Relaxed structures from a DFT study of interstitial H near the interface of Al2O3 on In0.5Ga0.5As(110)

They can include metastable forms and reference structures, such as a clean host or a free molecule. Learned potentials proposed many of the starting structures, and made any amorphous part.

A periodic cell (Al60As54Ga30H5In24O90, net moment 1 μB), relaxed in r2SCAN:
263
Lattice="11.849 0 0 0 12.4576 0 0.4713 -0.3127 30.4117" pbc="T T T"
As 1.712 4.136 0.088
As 1.625 8.208 0.126
As 1.653 0.007 0.245
As 7.38 8.268 0.155
As 7.829 4.166 0.431
Ga 3.131 6.204 0.447
Ga 9.089 1.93 0.635
Ga 2.807 10.294 0.561
Ga 8.918 6.47 0.653
Ga 8.943 10.047 0.713
Ga 2.815 2.104 0.805
As 7.751 12.304 0.776
H 8.565 12.322 2.054
In 0.281 4.127 2.296
In 0.303 8.222 2.394
In 6.072 8.204 2.435
As 4.421 10.257 2.398
In 0.195 12.356 2.439
In 6.131 4.159 2.494
As 10.489 6.183 2.516
As 10.534 2.044 2.593
As 4.474 2.104 2.603
As 4.447 6.159 2.563
As 10.473 10.241 2.612
In 5.867 12.383 2.671
As 7.705 8.185 4.513
Ga 3.077 10.289 4.46
As 7.671 -0.045 4.61
Ga 9.056 2.019 4.611
As 1.698 4.098 4.556
As 7.679 4.085 4.614
Ga 3.133 6.134 4.637
Ga 9.091 6.139 4.588
As 1.754 8.204 4.588
Ga 9.02 10.291 4.628
As 1.736 12.372 4.588
Ga 3.069 2.032 4.664
As 4.779 10.293 6.197
In 6.147 8.116 6.608
In 6.128 0.004 6.711
As 4.419 1.988 6.75
As 10.373 1.969 6.719
In 0.113 4.058 6.658
In 6.05 4.055 6.702
As 4.442 6.131 6.727
As 10.375 6.141 6.706
In 0.123 8.223 6.656
As 10.36 10.291 6.701
In 0.132 12.352 6.682
H 3.871 10.264 7.644
As 1.642 -0.083 8.831
Ga 3.033 1.974 8.833
Ga 9.003 1.962 8.815
As 1.672 4.046 8.777
As 7.633 4.034 8.799
Ga 3.047 6.119 8.785
Ga 8.996 6.12 8.79
As 1.636 8.167 8.8
As 7.625 8.2 8.773
Ga 8.994 10.278 8.771
As 7.619 12.348 8.848
Ga 2.915 10.265 9.069
As 4.433 6.089 10.817
In 5.989 -0.099 10.927
In 11.913 -0.103 10.921
As 4.391 1.959 10.905
As 10.304 1.964 10.937
In 6.02 4.007 10.88
In 11.937 4.017 10.89
As 10.309 6.08 10.9
In 6.014 8.167 10.861
In 11.896 8.167 10.878
As 10.313 10.267 10.853
As 4.436 10.25 10.98
Ga 8.898 6.048 12.947
Ga 3.079 6.093 12.87
As 1.717 8.173 12.903
Ga 8.858 10.288 12.86
Ga 3.072 1.935 13.022
Ga 8.923 1.938 13.023
As 1.723 4.02 12.955
As 7.521 3.998 13.031
As 7.571 8.15 12.966
Ga 3.126 10.236 13.047
As 1.734 12.292 12.966
As 7.509 -0.103 13.052
In 11.79 8.158 14.822
As 10.238 10.224 14.843
In 11.854 12.26 14.92
As 10.436 1.952 15.013
As 10.315 6.021 14.962
As 4.335 6.093 14.985
In 12.006 4.017 15.053
In 5.992 8.122 15.083
As 4.481 10.25 15.129
As 4.418 1.923 15.158
In 5.959 4.019 15.174
In 6.165 -0.095 15.376
Ga 2.54 6.34 16.668
Ga 2.725 9.939 16.818
Ga 8.928 10.24 16.927
Ga 2.798 1.948 17.027
As 7.898 3.787 17.014
Ga 8.984 5.987 17.041
As 1.639 12.222 16.989
As 1.044 8.185 17.102
As 7.577 8.039 17.199
Ga 9.589 1.732 17.345
As 1.477 4.157 17.328
As 7.805 -0.061 17.451
H 7.162 3.883 18.337
O 3.543 6.677 18.259
H 3.442 9.503 18.265
O 10.356 10.011 18.286
O 10.772 2.841 18.473
O 3.409 1.474 18.911
O 9.96 5.555 18.86
O 10.49 0.507 19.012
O 4.975 4.13 19.118
Al 11.33 4.452 19.1
Al 11.014 11.367 19.198
Al 2.122 0.159 19.326
Al 3.812 5.386 19.401
Al 3.854 8.014 19.39
Al 7.062 8.489 19.641
O 5.258 9.111 19.599
Al 9.76 9.141 19.733
O 8.076 9.916 19.69
O 0.807 11.208 19.784
O 8.786 7.702 19.885
Al 11.173 1.846 19.966
Al 4.016 2.752 19.976
O 6.292 11.62 20.097
O 2.792 4.163 20.224
O 3.243 11.294 20.233
O 1.117 1.396 20.275
Al 9 6.066 20.26
O 2.287 8.389 20.328
O 5.931 2.359 20.424
Al 6.239 4.08 20.371
O 0.693 5.732 20.41
O 4.549 6.652 20.426
Al 4.904 10.651 20.402
O 7.346 5.441 20.524
Al 1.919 10.124 20.55
O 10.961 3.63 20.749
O 11.294 8.581 20.677
Al 6.326 0.736 20.775
O 10.09 10.792 20.764
Al 8.114 11.248 20.765
Al 0.797 7.429 20.881
O 8.061 0.584 21.108
O 6.739 7.996 21.42
Al 1.665 4.662 21.49
Al 5.902 6.407 21.57
O 10.681 1.214 21.684
O 3.552 2.194 21.662
Al 1.865 1.826 21.804
O 5.406 4.59 21.873
O 9.837 5.968 21.875
Al 11.197 9.992 21.975
O 5.248 0.454 22.09
Al 9.029 1.451 22.236
Al 10.234 4.242 22.246
O 1.208 10.001 22.165
O 4.995 10.227 22.159
O 7.769 10.536 22.405
O 1.154 3.244 22.527
O 8.767 3.187 22.608
Al 6.482 9.289 22.578
O 2.624 5.492 22.715
O 0.577 7.123 22.707
O 1.43 0.533 22.962
Al 4.821 2.023 22.985
Al 10.638 7.195 23
Al 11.484 0.453 23.06
O 5.176 6.665 23.151
O 10.423 8.923 23.18
Al 4.324 5.086 23.327
O 11.044 11.278 23.308
Al 4.77 11.66 23.277
O 8.949 0.48 23.716
O 11.149 4.424 23.729
Al 1.968 9.71 23.73
O 6.471 2.031 23.87
Al 1.966 6.671 23.914
O 2.897 8.233 23.855
O 4.287 3.467 24.034
Al 7.969 11.428 23.959
Al 7.626 3.361 24.102
O 3.193 10.964 24.149
O 4.101 0.795 24.168
O 6.15 8.777 24.21
O 6.274 11.754 24.219
Al 0.487 3.032 24.308
O 11.194 1.599 24.363
Al 4.535 7.697 24.419
Al 2.358 0.582 24.497
O 6.939 4.807 24.646
O 10.139 6.752 24.626
Al 10.715 10.07 24.603
O 3.615 6.067 24.911
O 0.696 9.717 24.92
O 2.074 2.265 24.957
O 8.855 10.305 24.97
Al 6.069 0.772 25.247
Al 9.528 1.324 25.23
O 8.84 2.966 25.347
Al 11.25 5.372 25.269
O 0.919 6.435 25.394
Al 3.708 2.819 25.566
O 12.108 3.875 25.869
Al 6.562 8.546 25.925
O 7.75 0.53 25.964
Al 3.311 11.055 25.998
O 2.051 -0.164 26.059
O 7.535 7.048 26.081
Al 9.286 7.065 26.159
O 4.83 8.215 26.154
O 5.055 1.85 26.33
Al 6.864 5.349 26.285
O 4.921 11.432 26.332
O 10.769 10.347 26.376
Al 3.794 5.641 26.639
O 3.011 4.015 26.733
O 10.208 5.677 26.763
O 2.514 9.732 26.843
Al 0.65 9.976 26.775
Al 8.985 10.127 26.799
O 10.109 1.459 26.878
O 7.139 9.844 26.966
O 5.386 5.466 27.077
Al 1.194 6.852 27.146
Al 9.001 3.088 27.155
Al 1.344 3.699 27.267
O 9.456 8.399 27.293
O 2.912 6.989 27.435
O 7.746 4.346 27.48
Al 3.736 8.596 27.54
O 12.15 8.305 27.579
Al 7.93 0.375 27.731
Al 5.749 10.757 27.723
O 0.96 2.005 27.824
Al 1.769 0.348 27.853
O 0.758 5.304 27.951
O 0.498 11.483 27.96
O 9.084 11.504 27.98
Al 4.986 1.253 28.075
O 3.419 0.599 28.222
Al 11.103 1.889 28.244
O 6.291 -0.089 28.295
O 8.051 2.027 28.27
O 10.416 3.537 28.322
Al 10.873 5.237 28.35
O 4.711 9.618 28.549
Al 10.674 8.277 28.625
Al 10.731 11.51 28.789
Al 6.964 3.36 28.854
O 5.442 2.609 29.03
O 10.528 6.628 29.352
O 10.711 0.74 29.501
O 10.594 9.839 29.487
H 4.703 5.918 29.741

A periodic cell (Al60As54Ga30H5In24O90, charge -1), relaxed in r2SCAN:
263
Lattice="11.849 0 0 0 12.4576 0 0.4713 -0.3127 30.4117" pbc="T T T"
As 1.626 4.134 0.095
As 1.607 8.24 0.163
As 7.348 8.268 0.156
As 1.603 12.44 0.281
As 7.812 4.158 0.432
Ga 3.073 6.197 0.459
Ga 9.058 1.911 0.662
Ga 8.885 6.468 0.663
Ga 8.921 10.032 0.724
Ga 2.752 2.101 0.787
Ga 2.72 10.306 0.784
As 7.716 12.285 0.787
H 8.517 12.295 2.074
In 0.216 4.138 2.333
In 0.268 8.227 2.432
In 6.032 8.217 2.439
As 4.442 2.123 2.526
In 6.095 4.173 2.489
As 10.429 6.209 2.547
In 0.15 12.356 2.482
As 10.478 2.038 2.631
As 4.409 6.171 2.554
As 10.429 10.24 2.63
As 4.384 10.263 2.577
In 5.822 12.405 2.681
As 1.683 4.126 4.544
Ga 3.068 2.054 4.624
As 7.648 4.119 4.603
Ga 3.103 6.156 4.642
Ga 9.013 6.2 4.621
As 1.721 8.221 4.619
As 7.598 8.241 4.558
Ga 8.969 10.303 4.646
As 1.719 12.388 4.593
As 7.588 12.395 4.647
Ga 8.977 2.022 4.655
Ga 3.052 10.307 4.673
As 4.519 2.03 6.614
In 0.12 -0.045 6.69
As 10.333 2.019 6.712
In 0.103 4.1 6.664
In 6.077 4.123 6.724
As 4.438 6.164 6.718
As 10.333 6.175 6.698
In 6.041 8.235 6.685
In 11.925 8.253 6.676
As 4.449 10.32 6.71
As 10.332 10.34 6.689
In 6.06 -0.068 6.785
H 1.542 2.031 6.768
Ga 2.547 2.037 8.059
Ga 8.981 2.025 8.791
As 7.618 4.095 8.844
As 1.643 4.206 8.792
Ga 3.07 6.202 8.787
Ga 8.993 6.166 8.8
As 7.642 8.249 8.773
As 1.69 8.257 8.754
Ga 3.085 10.3 8.78
Ga 8.988 10.344 8.772
As 1.672 12.308 8.798
As 7.616 -0.045 8.879
As 4.266 2.033 10.768
As 4.469 6.159 10.816
As 4.495 10.337 10.799
As 10.345 10.339 10.838
In 11.967 -0.043 10.896
In 5.95 0.077 10.943
As 10.353 2.031 10.878
In 5.967 3.989 10.92
In 11.974 4.09 10.92
As 10.368 6.171 10.886
In 6.046 8.236 10.856
In 11.959 8.264 10.856
Ga 3.146 10.33 12.845
Ga 8.899 10.362 12.844
As 1.772 -0.065 12.941
Ga 3.095 6.176 12.851
As 1.748 8.264 12.905
As 7.575 -0.005 13.007
Ga 3.199 2.01 12.966
Ga 8.971 2.037 12.956
As 1.78 4.08 12.966
As 7.595 4.115 13.002
Ga 8.986 6.173 12.952
As 7.61 8.235 12.96
In 11.857 -0.107 14.861
In 11.943 8.336 14.942
As 10.259 10.301 14.854
As 4.567 10.403 14.871
As 10.459 2.059 14.955
In 12.054 4.108 15.039
As 4.367 6.167 14.971
As 10.435 6.176 14.993
In 5.988 8.223 15.037
In 5.992 4.086 15.111
As 4.451 1.996 15.171
In 6.241 0.002 15.312
Ga 2.614 6.465 16.686
Ga 3.026 10.33 16.742
As 1.596 -0.084 16.939
Ga 8.927 10.28 16.922
Ga 2.806 2.027 17.023
As 7.909 3.863 16.981
Ga 9.021 6.045 16.997
As 7.57 8.075 17.166
As 1.387 8.497 17.154
Ga 9.554 1.826 17.25
As 1.502 4.262 17.337
As 7.823 0 17.451
H 3.99 10.457 17.997
H 7.188 3.977 18.311
O 3.593 6.632 18.327
O 10.335 9.971 18.287
O 10.792 2.792 18.447
O 3.408 1.432 18.916
O 9.979 5.531 18.86
O 10.461 0.455 19.077
O 4.98 4.05 19.141
Al 11.33 4.405 19.067
Al 10.991 11.324 19.204
Al 2.106 0.131 19.295
Al 3.782 5.266 19.394
Al 3.866 7.831 19.582
Al 7.043 8.425 19.611
O 5.165 9.011 19.58
Al 9.742 9.086 19.723
O 8.049 9.856 19.684
O 0.795 11.161 19.744
O 8.767 7.645 19.887
Al 11.163 1.799 19.96
Al 4.026 2.667 20.002
O 6.269 11.549 20.069
O 2.782 4.064 20.247
O 1.107 1.349 20.281
Al 9.007 6.009 20.256
Al 4.856 10.599 20.325
O 3.202 11.271 20.266
O 5.94 2.285 20.423
Al 6.246 4.002 20.393
O 0.729 5.698 20.433
O 2.308 8.355 20.364
O 7.351 5.373 20.543
O 4.518 6.478 20.527
Al 1.892 10.095 20.547
O 10.952 3.591 20.733
O 11.292 8.524 20.671
Al 6.318 0.659 20.76
O 10.068 10.719 20.768
Al 8.108 11.183 20.76
Al 0.798 7.385 20.908
O 8.048 0.508 21.117
O 6.694 7.93 21.39
Al 1.664 4.6 21.504
Al 5.937 6.304 21.609
O 10.675 1.188 21.707
O 3.551 2.13 21.691
Al 1.858 1.771 21.808
O 5.449 4.482 21.924
O 9.834 5.913 21.879
Al 11.18 9.935 21.973
O 5.249 0.398 22.084
O 4.976 10.17 22.104
Al 9.014 1.391 22.238
Al 10.225 4.179 22.245
O 1.189 9.95 22.162
O 7.758 10.467 22.392
O 1.14 3.186 22.539
Al 6.454 9.239 22.544
O 8.75 3.127 22.61
O 2.625 5.423 22.732
O 0.573 7.074 22.725
O 1.421 0.483 22.975
Al 4.826 1.958 23.005
Al 10.631 7.137 23.007
Al 11.473 0.407 23.071
O 5.199 6.579 23.18
O 10.416 8.865 23.179
Al 4.759 11.589 23.239
Al 4.326 5.013 23.346
O 11.033 11.227 23.299
O 8.938 0.42 23.72
O 11.132 4.367 23.738
Al 1.966 9.65 23.722
O 2.895 8.169 23.833
O 6.456 1.951 23.897
Al 1.964 6.608 23.925
Al 7.955 11.366 23.946
Al 7.601 3.288 24.111
O 4.28 3.404 24.061
O 3.21 10.878 24.144
O 4.095 0.717 24.168
O 6.135 8.726 24.182
O 6.258 11.668 24.196
Al 0.472 2.979 24.324
O 11.187 1.539 24.388
Al 4.529 7.638 24.411
Al 2.351 0.552 24.503
O 6.937 4.747 24.65
O 10.13 6.702 24.631
Al 10.712 10.021 24.596
O 3.599 6.017 24.921
O 0.694 9.665 24.914
O 2.069 2.225 24.972
O 8.855 10.25 24.956
Al 9.505 1.26 25.239
Al 6.004 0.649 25.282
Al 11.237 5.323 25.278
O 8.825 2.905 25.351
O 0.907 6.39 25.399
Al 3.695 2.783 25.597
O 12.1 3.831 25.882
Al 6.556 8.51 25.901
O 7.722 0.455 25.969
Al 3.33 11.017 25.982
O 2.061 -0.211 26.058
O 7.526 7.011 26.069
O 4.822 8.175 26.132
Al 9.277 7.027 26.162
O 5.027 1.8 26.343
Al 6.857 5.308 26.281
O 4.937 11.465 26.316
O 10.769 10.316 26.363
Al 3.781 5.603 26.654
O 2.993 3.981 26.757
O 10.193 5.637 26.769
O 2.522 9.701 26.829
Al 0.651 9.944 26.769
Al 8.984 10.095 26.787
O 10.085 1.405 26.89
O 7.136 9.817 26.929
O 5.378 5.431 27.071
Al 1.182 6.82 27.146
Al 8.989 3.048 27.155
Al 1.325 3.665 27.297
O 9.452 8.367 27.287
O 2.901 6.958 27.437
O 7.741 4.312 27.477
Al 3.739 8.56 27.529
O 12.145 8.277 27.578
Al 7.93 0.339 27.736
Al 5.762 10.734 27.703
O 0.945 1.957 27.825
Al 1.764 0.304 27.854
O 0.737 5.281 27.955
O 0.493 11.444 27.956
O 9.08 11.46 27.981
Al 4.975 1.219 28.091
O 3.407 0.565 28.247
O 6.289 -0.121 28.306
Al 11.088 1.844 28.251
O 8.037 1.994 28.271
O 10.41 3.497 28.315
Al 10.853 5.204 28.362
O 4.739 9.584 28.49
Al 10.667 8.25 28.628
Al 10.726 11.474 28.799
Al 6.957 3.332 28.857
O 5.431 2.589 29.023
O 10.51 6.605 29.353
O 10.699 0.698 29.508
O 10.585 9.807 29.493
H 4.616 5.899 29.722

A periodic cell (Al60As54Ga30H5In24O90, charge -1), relaxed in r2SCAN:
263
Lattice="11.849 0 0 0 12.4576 0 0.4713 -0.3127 30.4117" pbc="T T T"
As 1.69 8.212 0.025
As 1.9 4.234 0.073
As 7.388 8.32 0.181
Ga 3.105 10.21 0.164
As 1.984 0.141 0.405
As 7.775 4.184 0.422
Ga 3.278 6.307 0.446
Ga 8.916 6.509 0.617
Ga 9.057 1.967 0.664
Ga 8.976 10.076 0.704
Ga 3.175 2.329 0.802
As 7.769 12.321 0.817
H 8.61 12.347 2.077
In 0.4 4.204 2.241
As 4.402 10.293 2.215
In 0.389 8.284 2.315
In 0.241 0.006 2.433
As 10.565 6.229 2.427
As 10.604 2.158 2.535
In 6.133 8.317 2.502
In 6.214 4.229 2.578
As 4.534 6.235 2.595
As 10.564 10.307 2.558
As 4.651 2.116 2.702
In 5.946 12.286 2.833
Ga 3.102 10.336 4.405
As 1.756 4.161 4.541
Ga 9.222 6.214 4.547
As 7.834 8.223 4.521
As 1.786 8.254 4.545
As 1.784 -0.019 4.562
Ga 9.189 2.104 4.607
As 7.812 4.167 4.638
Ga 3.184 6.203 4.636
Ga 9.104 10.369 4.612
As 7.824 0.078 4.674
Ga 3.123 2.095 4.668
As 5.268 10.411 5.404
In 6.139 8.277 6.572
In 0.209 -0.056 6.684
In 6.107 -0.004 6.723
As 10.469 2.033 6.732
In 0.193 4.121 6.665
In 6.117 4.134 6.685
As 4.505 6.218 6.72
As 10.459 6.2 6.697
In 0.201 8.283 6.65
As 10.435 10.345 6.695
As 4.479 2.058 6.75
H 4.128 10.283 7.775
As 7.643 8.262 8.738
Ga 9.035 10.323 8.749
As 1.748 -0.081 8.81
As 7.647 -0.073 8.835
Ga 3.085 2.01 8.823
Ga 9.043 1.999 8.793
As 1.743 4.095 8.782
As 7.686 4.082 8.788
Ga 3.104 6.179 8.773
Ga 9.031 6.183 8.755
As 1.726 8.243 8.783
Ga 3.111 10.296 8.942
As 4.484 6.128 10.812
In 6.058 8.217 10.848
In 11.958 8.214 10.833
As 10.356 10.301 10.835
In 6.029 -0.086 10.924
In 11.982 -0.085 10.872
As 4.439 1.984 10.902
As 10.358 1.98 10.913
In 6.06 4.038 10.86
In 11.97 4.054 10.865
As 10.355 6.131 10.869
As 4.462 10.28 10.987
Ga 8.903 10.307 12.846
As 1.75 4.036 12.942
Ga 3.112 6.11 12.853
Ga 8.944 6.071 12.922
As 1.747 8.19 12.886
As 7.55 -0.086 13.047
Ga 8.971 1.948 13.001
Ga 3.104 1.951 13.009
As 7.571 4.013 13.002
As 7.614 8.168 12.952
Ga 3.155 10.255 13.036
As 1.759 12.311 12.956
In 11.816 8.158 14.799
As 10.267 10.228 14.84
In 11.882 12.266 14.915
As 10.458 1.955 15.01
In 12.033 4.017 15.042
As 10.341 6.021 14.955
As 4.361 6.091 14.973
In 5.993 4.02 15.134
In 6.017 8.124 15.055
As 4.502 10.249 15.116
As 4.441 1.929 15.153
In 6.184 -0.094 15.361
Ga 2.555 6.315 16.657
Ga 2.75 9.925 16.808
Ga 8.935 10.228 16.912
Ga 2.816 1.932 17.03
As 7.899 3.786 16.999
Ga 8.995 5.979 17.031
As 1.665 12.206 16.982
As 1.066 8.172 17.079
As 7.582 8.03 17.183
Ga 9.585 1.73 17.337
As 1.486 4.136 17.329
As 7.81 -0.075 17.446
H 3.458 9.477 18.248
H 7.117 3.898 18.291
O 3.541 6.639 18.26
O 10.336 9.987 18.29
O 10.766 2.826 18.479
O 3.395 1.447 18.925
O 9.955 5.534 18.861
O 10.47 0.483 19.013
Al 11.324 4.436 19.124
O 4.958 4.092 19.151
Al 10.987 11.341 19.214
Al 2.097 0.136 19.333
Al 3.791 5.35 19.411
Al 3.83 7.979 19.391
Al 7.042 8.445 19.638
O 5.248 9.06 19.587
Al 9.726 9.104 19.724
O 8.043 9.88 19.704
O 0.79 11.191 19.776
O 8.753 7.658 19.863
Al 11.136 1.824 19.974
Al 3.984 2.72 20.003
O 6.257 11.597 20.098
O 2.771 4.138 20.249
O 3.227 11.246 20.23
O 1.081 1.392 20.261
Al 8.978 6.026 20.259
O 2.256 8.363 20.31
Al 6.21 4.044 20.417
O 0.668 5.697 20.408
O 4.519 6.62 20.438
Al 4.888 10.596 20.395
O 5.893 2.326 20.474
O 7.329 5.391 20.526
Al 1.889 10.101 20.566
O 11.235 8.526 20.669
Al 6.273 0.696 20.813
O 10.922 3.601 20.763
O 10.061 10.761 20.761
Al 8.082 11.217 20.776
Al 0.764 7.405 20.878
O 8.01 0.549 21.132
O 6.738 7.942 21.423
Al 1.644 4.646 21.517
Al 5.862 6.382 21.591
O 10.615 1.193 21.688
O 3.503 2.149 21.676
Al 1.807 1.808 21.808
O 5.389 4.574 21.914
O 9.808 5.926 21.877
Al 11.145 9.943 21.98
O 5.186 0.412 22.122
O 1.127 9.914 22.145
O 5.03 10.152 22.133
Al 8.97 1.428 22.259
Al 10.194 4.199 22.267
O 7.76 10.498 22.419
O 1.136 3.234 22.555
O 8.705 3.164 22.631
Al 6.49 9.231 22.587
O 2.603 5.499 22.721
O 0.541 7.085 22.697
O 1.332 0.516 22.908
Al 4.756 1.985 23.009
Al 10.606 7.161 22.994
Al 11.418 0.419 23.06
O 5.132 6.666 23.164
O 10.365 8.882 23.184
O 10.991 11.239 23.3
Al 4.728 11.572 23.25
Al 4.29 5.073 23.367
O 8.877 0.453 23.738
Al 1.949 9.751 23.722
O 3.075 11.103 23.743
O 11.101 4.341 23.755
O 6.409 2.007 23.881
Al 1.927 6.68 23.914
O 2.867 8.251 23.894
O 4.194 3.433 24.04
Al 7.923 11.389 23.978
Al 7.549 3.344 24.122
O 6.148 8.733 24.229
O 6.218 11.686 24.233
O 4.108 0.813 24.289
Al 0.468 2.922 24.344
Al 2.34 0.291 24.406
O 11.102 1.558 24.368
Al 4.498 7.701 24.447
O 10.101 6.691 24.606
Al 10.706 10.04 24.608
O 6.835 4.774 24.686
O 3.591 6.058 24.916
O 0.652 9.62 24.894
O 1.994 2.039 24.969
O 8.835 10.268 24.98
Al 5.962 0.726 25.228
Al 9.466 1.309 25.24
Al 11.218 5.304 25.265
O 8.747 2.94 25.377
O 0.879 6.372 25.378
Al 3.602 2.653 25.514
O 1.758 11.908 25.84
O 12.083 3.795 25.895
Al 6.544 8.504 25.939
O 7.651 0.485 25.98
O 7.501 7.002 26.121
Al 9.258 7.039 26.13
O 4.807 8.232 26.202
Al 6.777 5.32 26.329
O 5.002 1.805 26.399
O 10.788 10.518 26.365
O 4.827 11.357 26.365
Al 3.721 5.578 26.624
O 2.961 3.93 26.688
O 10.145 5.632 26.74
Al 0.722 10.28 26.651
Al 8.992 10.145 26.786
Al 3.168 11.443 26.766
O 10.019 1.456 26.902
O 7.123 9.804 26.98
O 5.301 5.461 27.126
Al 1.132 6.87 27.119
O 2.475 9.836 27.094
Al 8.881 3.062 27.188
O 9.474 8.424 27.2
Al 1.315 3.692 27.303
O 2.858 6.971 27.383
O 7.603 4.28 27.527
O 12.128 8.327 27.523
Al 3.657 8.588 27.55
Al 7.839 0.34 27.738
Al 5.746 10.684 27.706
O 0.705 5.296 27.942
O 3.253 0.356 27.95
O 0.918 2.069 28.048
O 9.013 11.497 27.997
Al 4.898 1.134 28.066
O 0.477 11.606 28.122
Al 11.018 1.917 28.244
O 6.205 -0.16 28.328
O 7.929 1.98 28.3
O 10.308 3.546 28.331
Al 10.815 5.238 28.329
Al 10.692 8.303 28.552
O 4.641 9.637 28.641
Al 1.598 0.463 28.655
Al 10.657 11.527 28.8
Al 6.824 3.28 28.911
O 5.299 2.436 29.14
O 10.485 6.656 29.298
O 10.562 9.842 29.448
O 10.679 0.765 29.516
H 4.891 6.013 29.779
